Computed values

## parallel bilayer of CdI2-type ZnBr2 on ZrS2 with its upper layer shifted 5/6 of the cell's long diagonal from AbC CaB stacking, sites lettered from the bottom, anions in capitals, strained to a common lattice, AbC AbC is at 1/3
r2SCAN+rVV10 results
remark: not checked against measurements
energy difference ΔE from the AbC AbC configuration: 40.25 meV per unit cell
interlayer distance between facing atomic planes: 3.486 Å
potential step ΔV (upper minus lower vacuum): 91.7 mV